{"formula": "CMo₂", "sg": "Pbcn", "case": "one H atom captured by the Mo monovacancy, H next to 3 Mo and 1 C", "xc": "r2SCAN", "remark": "not checked against measurements", "binding energy of interstitial H to the vacancy (positive if they attract, without zero-point energy) [eV]": 0.37, "binding energy of interstitial H to the vacancy (positive if they attract, with zero-point energy) [eV]": 0.33}
{"formula": "Pt", "sg": "Fm-3m", "case": "H trapped at a vacancy, H next to 3 Pt", "xc": "RPBE on rescaled r²SCAN geometries", "remark": "run without spin, though r2SCAN would give the crystal moments", "binding energy of interstitial H to the vacancy (positive if they attract, without zero-point energy) [eV]": 0.50, "binding energy of interstitial H to the vacancy (positive if they attract, with zero-point energy from r2SCAN) [eV]": 0.51}
{"formula": "CTa", "sg": "Fm-3m", "case": "one H atom captured by the C monovacancy, H next to 6 Ta", "xc": "r2SCAN", "remark": "not checked against measurements", "binding energy of interstitial H to the vacancy (positive if they attract, without zero-point energy) [eV]": 1.98, "binding energy of interstitial H to the vacancy (positive if they attract, with zero-point energy) [eV]": 2.17}
{"formula": "NTi", "sg": "Fm-3m", "case": "one H atom captured by the Ti monovacancy, H next to 1 N", "xc": "r²SCAN+rVV10 on rescaled r²SCAN geometries", "remark": "not checked against measurements", "binding energy of interstitial H to the vacancy (positive if they attract, without zero-point energy) [eV]": 1.86, "binding energy of interstitial H to the vacancy (positive if they attract, with zero-point energy from r2SCAN) [eV]": 1.82}
{"formula": "Al₃Nb", "sg": "I4/mmm", "case": "one H atom captured by the Al monovacancy, the lowest of the inequivalent Al sites, H next to 2 Nb and 2 Al", "xc": "r²SCAN+rVV10 on rescaled r²SCAN geometries", "remark": "not checked against measurements; it has a very soft mode at the vacancy, so its vibrations are rough", "binding energy of interstitial H to the vacancy (positive if they attract, with zero-point energy from r2SCAN) [eV]": 0.92}
{"formula": "NTa", "sg": "P-6m2", "case": "one H atom captured by the Ta monovacancy, H next to 2 Ta and 4 N", "xc": "PBEsol on rescaled r²SCAN geometries", "remark": "not checked against measurements", "binding energy of interstitial H to the vacancy (positive if they attract, without zero-point energy) [eV]": 1.24, "binding energy of interstitial H to the vacancy (positive if they attract, with zero-point energy from r2SCAN) [eV]": 1.28}
{"formula": "AlN₂Ti", "sg": "I4₁/amd", "case": "one H atom captured by the Ti monovacancy, H next to 1 N, one Al atom moved from its own site to a site of Ti", "xc": "r²SCAN+rVV10 on rescaled r²SCAN geometries", "remark": "not checked against measurements; the lone vacancy reconstructs, with one Al atom moved from its own site to a site of Ti", "binding energy of interstitial H to the vacancy (positive if they attract, without zero-point energy) [eV]": 2.12, "binding energy of interstitial H to the vacancy (positive if they attract, with zero-point energy from r2SCAN) [eV]": 2.10}
{"formula": "IrSi", "sg": "Pnma", "case": "one H atom captured by the Ir monovacancy, H next to 1 Ir and 1 Si", "xc": "PBEsol on rescaled r²SCAN geometries", "remark": "not checked against measurements", "binding energy of interstitial H to the vacancy (positive if they attract, without zero-point energy) [eV]": 0.58, "binding energy of interstitial H to the vacancy (positive if they attract, with zero-point energy from r2SCAN) [eV]": 0.49}